HSE06 gives a substitutional Ag impurity at the Si site in zinc blende silicon carbide (3C polytype, charge 0, spin 3/2, about Td symmetry, nucleus: Si with 4 C at 1.89 Å, 5.34 Å from the atom with the most spin, mean of 12 alike) (remark: the isotropic part lacks core polarization) an isotropic ²⁹Si hyperfine coupling a of 0.50 MHz and an axial ²⁹Si hyperfine coupling b (A∥ = a + 2b) of -0.05 MHz.